Calculated properties

ordered Cd0.5Zn0.5Te0.25Se0.75 in Fmm2 by Stillinger-Weber (force field) -> transverse speed of sound in a polycrystal 2.311 km/s, elastic Debye temperature 257.0 K
WMoSe2S2 in P3m1 by PBE+D3(BJ) -> lattice constant a 3.214 Å, lattice constant c 12.44 Å
Sb3AsSe3 in R3m, S_As, 1 out of 4 by SCAN (remark: doubtful: it includes the strain energy of another functional's geometry) -> substitution energy 1.49 eV
hP12-WB2 in P63/mmc, neutral B vacancy (site 1 of 3), 48-atom cell, B-rich by PBEsol -> defect formation energy 2.67 eV
La-Pt-Au compound La2PtAu in Amm2 by PBEsol -> lattice constant a 4.603 Å, lattice constant b 3.947 Å, lattice constant c 11.19 Å, density 10.94 g/cm³, mean distance to the nearest neighbour 3.046 Å, shortest distance between two atoms 3.036 Å
L12-ordered PtFe3, (111) slab, 6.4 Å thick film by PBE -> net moment 2.25 μB per atom
CdInAlO4 in R3m, (11-20) surface, 5.0 Å film by PBE -> calculated band gap 0.87 eV
Ag-Cu-Sn compound Ag2CuSn in Pm, (010) slab, 6.9 Å thick film by r²SCAN (remark: doubtful) -> density of states within about 0.2 eV of the Fermi level 0.324 states/eV per atom